Calculated properties

compound; case; theory; remark; In 3d core-level shift (CLS) from the mean In binding energy in the pristine film [eV]
amorphous InGaZnO₄ cooled from the melt at 270 K/ps; "In atom (with a share of the trapped electrons; neighbours O at 2.07, 2.07 and 2.14 Å; nearest metal In at 2.66 Å; 2.84 Å from the defect) at an O vacancy holding one H (charge -1; as H on metal; the missing O was bonded to 1 In, 1 Ga and 1 Zn; nearest metals Zn at 1.5 Å, Ga at 2.0 Å, In at 2.8 Å, In at 3.2 Å and Ga at 3.3 Å)"; LAK ΔSCF on r2SCAN geometries; "not checked against measurements; a learned potential made the glass; it may ionize in a larger cell; metals trap two of the electrons, and in HSE06 such forms are almost never as stable as charge +1; without the cell's charged background, about 0.2 eV higher per unit of positive charge"; -0.54